Simulation summary

## TaNbCo6 in P4/mmm, +1.6% biaxial strain in the (001) plane, other dimensions held
DFT-PBEsol results
average nearest-neighbor distance: 2.560 Å
shortest Nb–neighbor distance in the first coordination shell: 2.559 Å
maximum first-shell Nb–neighbour separation r_max: 2.582 Å

## Hf₃VO₈ in Cmmm, #65, in the unit cell of Hf₃ZrO₈
DFT-PBEsol results
average nearest-neighbor distance: 2.150 Å
avg. NN distance at the V site (8 neighbors): 2.135 Å

## tin(IV) bromide in P2₁/c, #14, +1.5% shear, axes [010] and [001]
r²SCAN+D3(BJ) results
average nearest-neighbor distance: 2.455 Å
shortest Sn–neighbor distance in the first coordination shell: 2.452 Å
maximum first-shell Sn–neighbour separation r_max: 2.458 Å

## VRu in Pm3̄m, #221, in the unit cell of VFe
DFT-PBEsol results
average nearest-neighbor distance: 2.458 Å
avg. NN distance at the Ru site (8 neighbors): 2.458 Å